orthorhombic Cu$_{2}$GeSe$_{3}$ (#44), +2.25% [010] uniaxial strain by DFT-PBEsol -> electronic DOS in a window of about ±0.2 eV centered on the Fermi energy 0.151 states/eV per atom, energy relative to the unstrained structure 2.771 meV atom⁻¹, uniaxial stress σ (positive in tension) 1.888 GPa
Pd5AuCd2 (I4/mmm) by hybrid DFT (HSE06) -> electronic DOS in a window of about ±0.2 eV centered on the Fermi energy 0.333 states/eV per atom
Si$_{2}$CGe (#26), -1% biaxial strain parallel to (100) by SCAN -> electronic DOS in a window of about ±0.2 eV centered on the Fermi energy 0.056 states/eV per atom
Ta$_{5}$Fe$_{4}$Cu (#123), constrained to the Hf$_{5}$Fe$_{4}$Cu lattice by DFT (r2SCAN) -> electronic DOS in a window of about ±0.2 eV centered on the Fermi energy 0.749 states/eV per atom, spin polarisation in the vicinity of the Fermi level 37.09 %, max. atomic spin moment m$_{s}$ 1.758 Bohr magnetons
AmBr$_{3}$ (#176) by PBEsol+SOC (remark: doubtful) -> electronic DOS in a window of about ±0.2 eV centered on the Fermi energy 1.645 states/eV per atom
Ti$_{2}$CSn MAX phase by DFT (LDA) -> electronic DOS in a window of about ±0.2 eV centered on the Fermi energy 0.482 states/eV per atom
Y$_{3}$Tl (#221), +1.5% biaxial strain parallel to (111) by DFT-PBEsol -> electronic DOS in a window of about ±0.2 eV centered on the Fermi energy 1.448 states/eV per atom, average electron speed at the Fermi level 2.314 10⁵ m/s, energy relative to the unstrained structure 4.031 meV atom⁻¹, average in-plane normal stress (+ tensile, − compressive) 1.459 GPa
MgZn$_{2}$ (#15), +1% biaxial strain parallel to (001) by WC -> electronic DOS in a window of about ±0.2 eV centered on the Fermi energy 0.247 states/eV per atom
Co$_{2}$AgNi$_{2}$Al$_{5}$ (#38) by DFT (r2SCAN) -> electronic DOS in a window of about ±0.2 eV centered on the Fermi energy 0.362 states/eV per atom, spin polarisation in the vicinity of the Fermi level -3.19 %, max. atomic spin moment m$_{s}$ 0.943 Bohr magnetons
MnAlB (#12), +3.6% biaxial strain parallel to (001), zero out-of-plane strain by DFT-PBEsol -> electronic DOS in a window of about ±0.2 eV centered on the Fermi energy 0.286 states/eV per atom, energy relative to the unstrained structure 36.00 meV atom⁻¹, average in-plane normal stress (+ tensile, − compressive) 14.26 GPa
Pb$_{3}$C (#67) by OFR2 -> electronic DOS in a window of about ±0.2 eV centered on the Fermi energy 0.430 states/eV per atom
VWTi$_{2}$C$_{4}$ (#166) by vdW-DF3-opt2 -> electronic DOS in a window of about ±0.2 eV centered on the Fermi energy 0.392 states/eV per atom